DFT results

compound & space group & case & functional & result \\
\hline
ordered GaAs$_{0.8}$Sb$_{0.2}$ & I$\bar{4}$m2 & - & PET-OMat-S (machine-learned potential) & formation energy -0.28 eV per atom \\
Rb$_2$NaTa$_3$O$_9$ & P$\bar{3}$m1 & cell parameters taken from K$_2$NaTa$_3$O$_9$ & HSE & theoretical smallest direct gap 3.843 eV \\